| formula | case | functional | remark | core-level Mo 3d5/2 binding energy (from the Fermi level, calibrated to one measured line) [eV] | core-level Mo 3d5/2 binding-energy shift (relative to the substrate's own line) [eV] | initial-state part of the Mo 3d5/2 shift (relative to the substrate's own line) [eV] | final-state (screening) part of the Mo 3d5/2 shift (relative to the substrate's own line) [eV] |
|---|---|---|---|---|---|---|---|
| clean Mo(110) | surface Mo atom (bonded to H and 10 Mo, and to C of the adsorbate; level with the adsorbate-free surface's top heavy atom) beside intact adsorbed MgCp2, coverage 0.89 × 10¹⁴ cm⁻² | r²SCAN ΔSCF on r²SCAN+rVV10 geometries | its lab check passed, but had no case like this; partly dissociated, with a bond stretched by over 18% | 227.71 | -0.19 | -0.12 | -0.07 |